Computed values

Calculations on La2CoIn8 [P4/mmm] with LDA yield a density of states within about 0.4 eV of the Fermi level of 0.510 states/eV per atom. Calculations on PdAu [R3̄m] with WC (remark: doubtful: the k-mesh, or the interpolation on it, may be too coarse) yield a density of states within about 0.4 eV of the Fermi level of 0.914 states/eV per atom. With r2SCAN, we obtain for Sc₃In₃Sb₂Se₄ [P1̄] a density of states within about 0.4 eV of the Fermi level of 0.142 states/eV per atom. With HSE06, we obtain for La₃Pd₄Pb₄ [Immm] a density of states within about 0.4 eV of the Fermi level of 0.472 states/eV per atom.